Calculated properties

Compound & Space group & System & Theory & Remark & Result \\
\hline
iron oxide Fe₂O₃ & R3̄c & Co(Fe) defect, 1 out of 16 & r2SCAN & - & density of states N(E) averaged over approximately E_F ± 0.4 eV 0.246 states/eV per atom; DOS spin polarization near E_F -95.45 %; total spin moment per cell 47 μB; maximum local spin moment 3.925 μB \\
CO₂Ti₆ & P3̄1m & V(O)[0] defect, 27-atom simulation cell & PBEsol & - & density of states N(E) averaged over approximately E_F ± 0.4 eV 0.824 states/eV per atom \\
Al₃As₂Sb & P6₃mc & (101̄0)-oriented surface, 7.1 Å thick & LDA & - & VBM depth below vacuum 4.97 eV \\
calcium gold germanide Ca₄Au₂Ge & R3̄m & (101̄1)-oriented surface, 4.3 Å thick & MACE-MPA-0 (machine-learned potential) & - & specific surface energy 0.51 J m⁻² \\
Ti6TlSnC2 & Fm-3m & - & PBEsol & - & ΔE_f -0.62 eV per atom \\
scandium indium aluminum nitride Sc₃InAl₂N₆ & P3̄m1 & In(Al)[0] defect, 48-atom simulation cell, with respect to the elemental phases & HSE06 & doubtful: it includes the strain energy of another functional's geometry & formation energy 3.37 eV \\
Ca-Y compound Ca₃Y & P4/nmm & V(Ca)[0] defect (site 1 of 3), 32-atom simulation cell & HSE06 & - & density of states N(E) averaged over approximately E_F ± 0.4 eV 1.002 states/eV per atom \\
Sr-Pd-Ga compound Sr₂Pd₂Ga & C2/c & (100)-oriented surface, 9.8 Å thick & HSE06 & doubtful: it includes the strain energy of another functional's geometry & specific surface energy 0.64 J m⁻² \\
Mg-Y-Zn-Al compound MgY₄Zn₂Al & R3̄m & (101̄0)-oriented surface, 4.4 Å thick & PBEsol & - & density of states N(E) averaged over approximately E_F ± 0.2 eV 1.115 states/eV per atom \\
CN₃Ti₃V & R3m & (112̄0)-oriented surface, 7.4 Å thick & PBEsol & - & density of states N(E) averaged over approximately E_F ± 0.2 eV 0.524 states/eV per atom \\
Ag₃NO₃Se & R3c & Ge(O) defect, 1 out of 12 & r2SCAN & - & energy of substitution 1.63 eV \\
zirconium titanium nickel silicide ZrTi₂NiSi₄ & Pm & Hf(Zr) defect, 1 out of 4 & r2SCAN & - & length of lattice vector a 5.092 Å; unit-cell edge length b 3.687 Å; unit-cell edge length c 6.308 Å; ⟨d_NN⟩ (dopant site, 14-fold coordination) 2.988 Å; relative change in volume per atom -0.310 % \\